Computed values

1. a free-standing (100) film of 6 cation layers cut from polar orthorhombic (Pca21) HfO2, polar axis c, with 1 × (O replaced by 2 Cl) on each face per 25 Å² cell: r2SCAN+rVV10 (remark: not checked against measurements; the k-mesh can miss a band edge) IP (average of both sides) 8.32 eV, χ (mean of both faces) 4.07 eV, calculated band gap (counting any surface states) 4.25 eV
2. free-standing ZrO2 slab (parent phase: monoclinic P21/c, orientation: (111), cation layers: 2), 4 H2O adsorbed on each surface per 49 Å² cell: r2SCAN+rVV10 (remark: the same calculation in HSE06 missed its lab check; sensitive to the arrangement of H; the k-mesh can miss a band edge) bulk-referenced ionization potential (average of the two surfaces) 6.45 eV
3. vacuum-separated Hf0.5Zr0.5O2 (110) slab containing 6 cation planes and constructed from the tetragonal structure (space group P42/nmc), indexed with a = 3.6 Å, b = 3.6 Å, c = 5.2 Å, alternating Hf/Zr planes, -3% in-plane biaxial strain, unpassivated: r2SCAN+rVV10 (remark: the same calculation in HSE06 missed its lab check; it may have no barrier to the lower form; only metastable; the k-mesh can miss a band edge) bulk-referenced ionization potential (average of the two surfaces) 8.29 eV